Calculated properties

Hf6Fe16Si7 (Fm-3m, cubic) was studied in r²SCAN, where its minimum site-exchange energy of two unlike atoms equals 0.42 eV.
zinc-blende CdS (F-43m) was studied in r2SCAN+rVV10, where its mass density equals 4.79 g/cm³ and its cohesion energy equals 2.99 eV per atom. As measured, it has a density of 4.82 g/cm³ (cubic). As measured, CdS (P63mc) has a cohesive energy of 2.84 eV per atom (heats of formation).